DFT results

With DFT (LDA), we obtain for C$_{14}$H$_{12}$Cl$_6$Si$_2$ in #2 (remark: doubtful) a hole conductivity effective mass (directional harmonic mean) of 5.121 m_0.